{"compound": "tetragonal Ge2 O6 Sn1", "space_group": "P42/mnm, tetragonal", "method": "r2SCAN", "cell volume per atom [Å³/atom]": 10.2}
{"compound": "tetragonal Nb4 Ni1 Zr4", "space_group": "I4/mmm, tetragonal", "method": "r2SCAN", "formation enthalpy [eV per atom]": -0.03}
{"compound": "AlGe2Si2As", "space_group": "P3m1", "method": "HSE06", "calculated electronic band gap [eV]": 1.31}
{"compound": "trigonal O6 Sn1 Ti2", "space_group": "P321, trigonal", "method": "TASK", "calculated electronic band gap [eV]": 3.17}
{"compound": "NdCdPO", "space_group": "P4/nmm", "method": "r2SCAN", "remark": "4f moments left out", "total magnetic moment per atom [μ_B/atom]": 0.00}
{"compound": "tetragonal Pa1 Sn4", "space_group": "I4/m, tetragonal", "system": "(121) face", "method": "PBEsol", "specific surface energy [J/m^2]": 0.85}
{"compound": "hexagonal Al1 Bi2 Rh3", "space_group": "P-62m, hexagonal", "method": "r²SCAN with spin-orbit coupling", "r2SCAN mean spin splitting at EF [meV]": 63}
{"compound": "tetragonal Hf3 Os2 Ru1", "space_group": "P4/mmm, tetragonal", "method": "r2SCAN", "total magnetic moment per atom [μ_B/atom]": 0.00}
{"compound": "Sc2Zr", "space_group": "Cmcm", "method": "r2SCAN", "remark": "the magnetic order is undecided", "largest atomic magnetic moment [μ_B]": 0.26, "saturation magnetisation μ_0M_s [T]": 0.10, "magnitude of the spin polarization at the Fermi level [%]": 31, "E(lowest non-FM order) − E(FM) [meV per magnetic atom]": 0.0}
{"compound": "rhombohedral Hf7 Hg2 O16", "space_group": "R-3, rhombohedral", "method": "r2SCAN", "incompressibility [GPa]": 198}
{"compound": "tetragonal Ag1 Te2 Y1", "space_group": "P-421m, tetragonal", "system": "temperature: 300", "method": "r²SCAN+rVV10", "lattice thermal conductivity along the most conductive direction at room temperature (BTE, r2SCAN) [W m⁻¹ K⁻¹]": 1.14, "direction-averaged phonon thermal conductivity of the isotopically pure crystal at room temperature from the Boltzmann transport equation with r2SCAN [W m⁻¹ K⁻¹]": 1.14, "r2SCAN BTE 4ph share of heat-carrying phonon scattering at room temperature [%]": 12.8, "phonon mean free path at 50% cumulative lattice thermal conductivity at room temperature (BTE, r2SCAN) [nm]": 21.6, "phononic thermal conductivity κph parallel to the crystallographic a axis at room temperature from the BTE at the r2SCAN level [W m⁻¹ K⁻¹]": 1.14, "r2SCAN lattice thermal conductivity κL in the b direction at room temperature from the phonon Boltzmann equation [W m⁻¹ K⁻¹]": 1.14}
{"compound": "LiPdGa", "space_group": "P-3m1", "system": "spin-orbit: if heavy", "method": "r2SCAN", "r2SCAN square-wire resistivity ρ (w = 8 nm, T = 300 K, any SOC correction included) [micro-ohm cm]": 16.2}
{"compound": "orthorhombic Ga1 S1 Te1 Tl1", "space_group": "Fmmm, orthorhombic", "method": "HSE06", "calculated electronic band gap [eV]": 0.82}
{"compound": "In2GeCl6", "space_group": "Fm-3m", "method": "r²SCAN+rVV10", "cell volume per atom [Å³/atom]": 24.9}
{"compound": "tetragonal Ba2 Bi1 H2", "space_group": "I4/mmm, tetragonal", "method": "r²SCAN+rVV10", "rigidity modulus [GPa]": 15, "E [GPa]": 38}
{"compound": "orthorhombic Be3 Se2 Te1", "space_group": "Imm2, orthorhombic", "system": "(132) face", "method": "r²SCAN+rVV10", "specific surface energy [J/m^2]": 0.63}